Simulation summary

We ran r2SCAN meta-GGA on interstitial H near the interface of Si3N4 on the polar faces of GaN (5.0 Å into the amorphous Si3N4 from interface 1, the Ga face, (0001), of GaN against Si3N4, bonded to 1 N at charge +1, bonded to 1 Si at charge -1) (remark: one site in one model; its depth differs with its charge; the same calculation in HSE06 missed its lab check) and found that its effective correlation energy U for defect charge q = 0 is -2.97 eV.
When O_i in the interfacial region of HfO2 on Ge(001) (5.9 Å into the amorphous HfO2 from interface 1, the upper (001) face of Ge against HfO2, bonded to 3 Hf + 1 O at charge 0, bonded to 3 Hf at charge -2) is calculated with TASK (remark: one site in one model; includes a wider rearrangement of the stack; the defect moves or rebonds away from this site; its depth differs with its charge; the same calculation in HSE06 missed its lab check), the effective correlation energy U for defect charge q = -1 is -1.47 eV.
When Si occupying one C site near the interface between (1-100)-oriented 4H-SiC and its SiO2 overlayer (4-fold Si-coordinated site in 4H-SiC, 0.7 Å away from interface 1) is calculated with HISS (remark: one site in one model; includes a wider rearrangement of the stack; a charge may be bound only by the small cell; the same calculation in HSE06 missed its lab check), the effective correlation energy U for defect charge q = +1 is -0.02 eV.
We ran HSE06 hybrid DFT on near-interface O interstitial in the o-Hf0.5Zr0.5O2(100)/a-Al2O3 stack (0.6 Å into the orthorhombic Hf0.5Zr0.5O2 from interface 1, bonded to 1 Hf + 1 O + 1 Zr at charge 0, bonded to 2 Al + 1 Hf + 1 Zr at charge -2) (remark: one site in one model; the defect moves or rebonds away from this site; its depth differs with its charge; this method missed its lab check) and found that its effective correlation energy U for defect charge q = -1 is -1.05 eV.